DFT results

compound	system	functional	remark	result
bare InP(110)	As atom (bonded to 3 H, and to In of the surface) of intact adsorbed AsH3, coverage 0.68 per nm²	PBEsol ΔSCF on r2SCAN+rVV10 geometries	not checked against measurements	As 3d5/2 binding energy shift relative to As bonded to 3 H in gas-phase AsH3 -0.89 eV
bare GaAs (110) substrate	surface As atom (bonded to 3 Ga, and to Ga of the adsorbate; 0.2 Å below the adsorbate-free surface's top heavy atom; one of 2 alike) beside reacted GaEt3 (split into C4H10Ga (on As) and C2H5 (on Ga)), at a coverage of 0.74/nm²	HSE06 ΔSCF on r2SCAN+rVV10 geometries	its lab check passed, but had no case like this; other products may be lower	As 3d5/2 core-level shift with respect to the substrate line -0.02 eV
bare In0.5Ga0.5As(110)	surface As atom (bonded to H, 2 Ga and In; 0.6 Å below the adsorbate-free surface's top heavy atom) beside reacted HBr (split into Br (on In) and H (on As)), coverage 0.69 per nm²	HSE06 ΔSCF on r2SCAN+rVV10 geometries	its lab check passed, but had no case like this; the alloy is an ordered stand-in; other products may be lower	As 3d5/2 core-level shift with respect to the substrate line 0.74 eV
amine-functionalized monoclinic HfO2(001) bearing 3.8 bridging NH2 and 3.8 bridging OH groups per square nanometer	As atom (bonded to 3 H, and to Hf of the surface) of intact adsorbed AsH3, at a coverage of 0.95/nm²	r2SCAN ΔSCF on r2SCAN+rVV10 geometries	not checked against measurements; the surface is metastable, as it has a lower form	As 3d5/2 binding energy shift relative to As bonded to 3 H in gas-phase AsH3 -1.09 eV; initial-state contribution to the As 3d5/2 core-level shift relative to As bonded to 3 H in gas-phase AsH3 0.47 eV; screening contribution to the As 3d5/2 binding energy shift with respect to As bound to 3 H atoms in gaseous AsH3 -1.56 eV